high-pressure cubic palladium(II) fluoride by optB88-vdW => D(E) averaged from about 0.4 eV below to about 0.4 eV above E_F 0.747 states/eV per atom
Cs2F5Mo (space group P4/mmm, No. 123), point defect v_F^0 (5-fold site), 32-atom supercell, referenced to the pure elements by r2SCAN => defect formation energy 5.6 eV
Ge11Si (space group R3, No. 146), point defect v_Si^0, 48-atom supercell, Si-rich conditions by LDA (remark: doubtful: it includes the strain energy of another functional's geometry) => defect formation energy 2.6 eV
NZnZr2 (space group R-3m, No. 166), (11-20) facet, film thickness 8.1 Å by HISS+SOC => WF 3.1 eV